DFT results

clean platinum (111) surface, reaction [C5H6O2]H* + MoO2Cl2 → [C5H6O2]MoOCl2(OH)* at a full inhibitor layer of acetylacetone (enol) (bound by Hacac → C5H7O2* + ½ H2; 2.4 per nm²), 1.67 nm² cell, gas at 10 Pa / transition-state theory on rev-vdW-DF2//r2SCAN+rVV10 (remark: not checked against measurements; with estimated vibrations) / log10 of the rate constant from the adsorbed state in s⁻¹ at 400 °C: 8.0
BaPt5 [P6/mmm], r2SCAN structure / r2SCAN with spin–orbit coupling / resistivity–mean free path product for transport along a, constant-λ approximation: 20.0 ×10⁻¹⁶ Ω m² / (ρ₀λ)_c, constant mean free path: 12.8 ×10⁻¹⁶ Ω m² / ρ0λ from the directionally averaged conductivity in the constant-mean-free-path approximation: 16.8 ×10⁻¹⁶ Ω m²